Si(001)/Sc3Si5(11-20) heterointerface with Sn atoms occupying Si sites, 1.12×10¹⁴ per cm²; r2SCAN (remark: an idealized interface; this method failed its lab check); interfacial segregation energy (Si bulk reference) -0.65 eV; segregation energy E_seg from the Sc3Si5 interior -0.45 eV; transfer energy from bulk Si to bulk Sc3Si5 -0.19 eV; electron Schottky barrier height shift, doped minus undoped 0.06 eV
Im-3m Nb(110)/P63/mmc BaNiO3(11-20) interface; r2SCAN+rVV10 (remark: this method failed a lab check: work of separation); work of separation 4.83 J/m2